{"formula": "gallium(III) phosphide (GaP)", "case": "manganese replacing gallium, charge 0, spin 2, about C3v symmetry, nucleus: P with 3 Ga at 2.34 to 2.35 Å and 1 Mn at 2.40 Å, 2.4 Å from the atom with the most spin, mean of 3 alike", "xc": "HSE06 hybrid DFT", "remark": "the isotropic part lacks core polarization", "weakest principal phosphorus-31 hyperfine coupling [MHz]": -0.52, "³¹P principal hyperfine coupling constant (intermediate in magnitude) [MHz]": -0.62, "largest-magnitude principal value of the ³¹P hyperfine tensor [MHz]": -13.0}